crystal	space group	functional	volume-specific absorption cross-section σ_abs/V of a small sphere in H₂O (400–700 nm) [μm²/μm³]	volume-specific absorption cross-section σ_abs/V of a small sphere in H₂O (700–1350 nm) [μm²/μm³]
Ca3MgAu3	Cmcm, No. 63	DFT (r2SCAN)	35	4.7